Calculated properties

hybrid DFT (HSE06) run on YCuS2 in P3m1, (11-20) surface, 3.9 Å film finished: valence band maximum below the vacuum level = 5.7 eV
DFT (PBEsol) run on MoGaO4 in I41md, (110) surface, 4.6 Å film finished: mean density of states in a window of roughly ±0.2 eV centred on EF = 0.281 states/eV per atom, spin polarization near the Fermi level = 65.41 %, largest local spin magnetic moment μ_spin = 0.467 μ_B
hybrid DFT (HSE06) run on FeNb2 in I4/mmm, tetragonal, (100) facet, 4.7-Å-thick slab finished: mean density of states in a window of roughly ±0.2 eV centred on EF = 0.572 states/eV per atom, spin polarization near the Fermi level = 18.38 %, largest local spin magnetic moment μ_spin = 3.159 μ_B
DFT (PBEsol) run on Zn4Zr5Sc in P4/mmm, tetragonal, gallium at the zinc position (GaZn) (site 1 of 2), 1-in-16 replacement (remark: doubtful: it relaxed to a cell whose proportions differ from the given one's by over 8%) finished: energy of substitution = -0.7 eV
hybrid DFT (HSE06) run on B2 FeSi, (110) facet, 13.5-Å-thick slab finished: vacuum work function = 4.9 eV
DFT (LDA) run on Ti4CO in I41md, tetragonal, (110) facet, 4.9-Å-thick slab finished: mean density of states in a window of roughly ±0.2 eV centred on EF = 1.379 states/eV per atom
DFT (r2SCAN) run on InK4Cl5 in I4/m, tetragonal finished: E_f = -2.0 eV per atom
DFT (LDA) run on B4PAs2Sb in R3m, (11-20) surface, 6.8 Å film finished: E_vac − E_CBM = 4.9 eV